Simulation summary

* CaMg2TeO6 (space group R3): r2SCAN meta-GGA optical dielectric constant 3.31, frequency of the lowest-lying optic mode at the zone centre 206 cm⁻¹, maximum zone-center phonon frequency with LO-TO splitting 760 cm⁻¹, mean infrared-active phonon frequency 301 cm⁻¹